Calculated properties

NbPO5 in P4/nmm by PBEsol => lowest optical phonon at the zone centre (negative if imaginary) 36.41 cm⁻¹, mean electronic relative permittivity 4.189, long-wavelength refractive index (mean over directions) 2.047, birefringence (extraordinary less ordinary index) -0.025
Ti5V2C2N5 in R3m, under biaxial strain of +3% in the (0001) plane by PBE => strain normal to the (0001) plane -1.917 %
PbSi3C2Ge2 in Cmm2, -3% uniaxial strain along [001], other dimensions held by r²SCAN => density of states within about 0.2 eV of the Fermi level 0.244 states/eV per atom, energy relative to the unstrained cell 7.922 meV/atom, uniaxial stress, positive in tension -5.205 GPa
EuScAl8 in C2/m, uniaxial strain ∥ [010]: -2.25% by PBEsol => net magnetic moment 0.69 μB/atom
GaVCGe in P3m1, at 3 GPa by LDA => density of states within about 0.2 eV of the Fermi level 0.653 states/eV per atom, spin polarisation near the Fermi level 3.64 %
ReO3-type WO3 by r²SCAN => bulk modulus 256 GPa; vs experiment: WO3 (P21/c): bulk modulus 27 GPa
ScIn2GaO6 in R3 by PBE (remark: doubtful) => hole mass (harmonic mean over directions) 1.746 m_e
Sb4S3SeTe2, two-dimensional crystal, +4% uniaxial strain along the shortest lattice vector by PBEsol => transverse strain in the plane -1.127 %